Simulation summary

r2SCAN+rVV10 run on tetragonal MgCdSi2As4 [I-4] finished: shear modulus = 33 GPa, Young modulus = 85 GPa
r2SCAN+U run on cubic Cu3CdO4 [Pm-3n] finished: shear modulus = 52 GPa, Young modulus = 143 GPa
r2SCAN+U+rVV10 run on trigonal MnHfCl6 [P-31c] finished: shear modulus = 10 GPa, Young modulus = 24 GPa
r2SCAN run on orthorhombic Pr2Cu5Al5 [Pmmm] finished: shear modulus = 54 GPa, Young modulus = 137 GPa